Computed values

Calculations on SiH(NMe2)3 adsorbed on bare anatase TiO2(101) (non-dissociative adsorption, θ = 0.86 nm⁻²) with rev-vdW-DF2//r2SCAN+rVV10 (remark: not checked against measurements; at best metastable, as a reacted form is lower in r2SCAN+rVV10) yield a binding energy to the surface (negative if bound) of -1.19 eV.

Calculations on C2H6 adsorbed on Si(100)-(2×1), with one H on each dimer atom (coverage 0.85 per nm², intact) with ωB97M-V//r2SCAN+rVV10 (remark: not checked against measurements) yield a binding energy to the surface (negative if bound) of -0.23 eV.

Calculations on SiHMe3 adsorbed on bare monoclinic HfO2(-111) (non-dissociative adsorption, θ = 0.76 nm⁻²) with ωB97M-V//r2SCAN+rVV10 (remark: not checked against measurements) yield a binding energy to the surface (negative if bound) of -0.96 eV.

Calculations on H2O adsorbed on amorphous SiO2 with 2.1 OSiMe3 and 2.1 OH per nm² (coverage 0.69 per nm², intact) with RPA@PBEsol//r2SCAN+rVV10 (remark: not checked against measurements; distant slab atoms move, so it may depend on the cell's size; one small patch, and a learned potential made the glass; the surface is metastable, as it has a lower form) yield a binding energy to the surface (negative if bound) of -0.48 eV.